Simulation summary

compound; space group; case; method; cubic force at classical thermal amplitudes (% of harmonic); Γ_4ph as a percentage of Γ_total for heat-carrying phonons; percent of lattice heat conduction due to interband phonon tunneling
Ni1 Sb1 Y1; F-43m; calculated at 600 K; r2SCAN; 20; 19; 3